Within r2SCAN+rVV10, the etch step *Ti + *OH + HBr(g) → *Ti-Br + H2O(g) (HBr turning OH into H2O; once the site has reacted with 1 HBr) on clean anatase TiO2(101) surface (1.16 nm² cell) (remark: not checked against measurements; a higher saddle may lie on the way; includes a rearrangement after desorption; the barrier may be largely the molecule's release from another site) is found to have an overall energy barrier (largest increase from any state to a subsequent one, including desorption) of 0.85 eV. Within r2SCAN+rVV10, CF2 on α-quartz SiO2(0001) with a surface F density of 9.7 nm⁻² (coverage 0.70 per nm², intact) (remark: not checked against measurements; at best metastable, as a reacted form is lower in r2SCAN+rVV10) is found to have an adsorbate binding energy E_b (more negative = stronger binding) of -0.25 eV. An O atom (bonded to 3 In at 2.04 to 2.14 Å) in amorphous In-Zn oxide (In:Zn = 5:1) (defect-free, quenched sample 5) was studied in HSE06 on r2SCAN geometries (remark: such values missed their lab check; a learned potential made the glass), where its C_Q (e²qQ/h) of ¹⁷O equals 4.80 MHz. Within r2SCAN with HSE06 band edges, Te on Sb's site in Al8SbAs7 in F-43m (an ordered alloy) (remark: this method missed its lab check) is found to have a highest stable charge state of 1 e and a lower limit of the stable charge states of 0.00 e. the loss of one H atom from adsorbed CH3CH2I to the Ru(0001) surface, leaving CH3CHI* and H*, at a CO precoverage of 9.8 per nm² (1.02 nm² cell) was studied in r2SCAN+rVV10//rev-vdW-DF2 (remark: the same calculation in rev-vdW-DF2 missed its lab check on clean surfaces' barriers; the clean surface's value is doubtful; further bonds break past the saddle), where its coverage-induced shift of the transition-state energy from its clean-surface value, both relative to the gas phase equals 1.14 eV. Within rev-vdW-DF2 with HSE06 band edges, Zr substituting for Si (Zr_Si) in hafnium silicate in No. 141 (with the pure elements as reservoirs) (remark: not converged with the cell's size; not checked against measurements) is found to have a formation energy for E_F in the middle of the band gap of 1.37 eV and an equilibrium charge state for a mid-gap Fermi level of 0.00 e. HBr on the AlN(0001) surface with three F atoms per four top-layer Al (coverage 1.00 per nm², intact) was studied in r2SCAN+rVV10 (remark: the slab has an unscreened polarization field; at best metastable, as a reacted form is lower in r2SCAN+rVV10; a bond of the surface opens), where its length of the shortest adsorbate-to-surface Br-Al bond equals 2.46 Å, its shortest Br-H···F hydrogen bond length, from adsorbate H to acceptor F equals 1.54 Å and its maximum change in Br–H bond length upon adsorption equals 0.085 Å. Within hybrid DFT (HSE06), interstitial oxygen in amorphous indium gallium zinc oxide (In:Ga:Zn = 2:1:2) (at a site where it rests at charge 0 as a peroxide ion, with O bonded to Ga at 1.88 Å, In at 2.24 Å, and O bonded to In at 2.19 Å, In at 2.24 Å, Fermi level at the conduction band minimum, against ½O2) (remark: a learned potential made the glass; not checked against measurements, and a related check on crystals missed; a single hole may be bound too weakly; one site in one model; includes a lasting rearrangement of the glass; a lower form of another sort isn't counted) is found to have a ΔE_f (charge -1) of 0.65 eV.